DFT results

## clean Y₂O₃(111) surface of the bixbyite phase, reaction Y(CF3COO)* + CF3COOH(g) → Y(CF3COO)2* + H* (on O) at a top Y atom (originally bonded to 5 O), 1.94 nm² cell
RPBE//r²SCAN+rVV10 results
remark: not checked against measurements; a state may be metastable
reaction energy for uptake of the ligand: -0.82 eV

## surface-fluorinated α-Al₂O₃(0001), 10.2 F nm⁻², reaction Al* + F* + Hdmae(g) → Al(dmae)* + HF(g) (dmae = 2-dimethylaminoethoxide) at a top Al atom (originally bonded to 3 F and 3 O), in a rebuilt form of the surface, 1.37 nm² cell
r²SCAN+rVV10 results
remark: not checked against measurements; the surface has many rebuilt forms, and lower ones may exist
reaction energy for uptake of the ligand: -2.25 eV

## (110) MgF₂ surface, reaction Mg(acnac)* + F* + Hacnac(g) → Mg(acnac)2* + HF(g) (acnac = 4-iminopent-2-en-2-olate) at a top Mg atom (originally bonded to 5 F), 1.58 nm² cell
ωB97M-V//r²SCAN+rVV10 results
remark: not checked against measurements; a state may be metastable
reaction energy for uptake of the ligand: 1.05 eV

## (112̄0) facet of α-AlF₃, reaction Al(NMe2)2* + F* + HNMe2(g) → Al(NMe2)3* + HF(g) at a top Al atom (originally bonded to 5 F), 1.39 nm² cell
HSE06-D3(BJ)//r²SCAN+rVV10 results
remark: not checked against measurements; a state may be metastable
reaction energy for uptake of the ligand: 2.10 eV